{"formula": "Ca6Pd2SbAu3", "sg": "Immm", "xc": "OFR2", "density of states N(E) averaged over approximately E_F ± 0.4 eV [states/eV per atom]": 0.416, "mixing energy relative to Ca2PdAu and Ca2SbAu in the Fm-3m structure [meV/atom]": 22.10}